DFT results

Formula, Case, Theory, Remark, Transition level above valence band of Si0.75Ge0.25 (0/-1) [eV]
H_i near the HfO2/SiO2/Si0.75Ge0.25(001) interface (Si0.75Ge0.25 strained to Si), "0.6 Å into the amorphous SiO2 from interface 4, the lower (001) face of Si0.75Ge0.25 against SiO2, bonded to 2 Si at charge +1, bonded to 1 Si at charge -1", DFT (r2SCAN), one site in one model; one charge is only metastable; a lower state of another sort isn't counted; its depth differs with its charge; the same calculation in HSE06 missed its lab check, -0.04